Calculated properties

| Crystal | Symmetry | System | Theory | Remark | Surface energy [J/m2] |
|---|---|---|---|---|---|
| ScIr₂Ga₄ | R-3m, no. 166 | (0001) surface plane, 6.9 Å film | hybrid DFT (HSE06) | doubtful: it includes the strain energy of another functional's geometry | 1.5 |
| Mg₄AgGa₅ | P4/mmm, no. 123 | (101) surface plane, 8.9 Å film | hybrid DFT (HSE06) | doubtful: it includes the strain energy of another functional's geometry | 0.7 |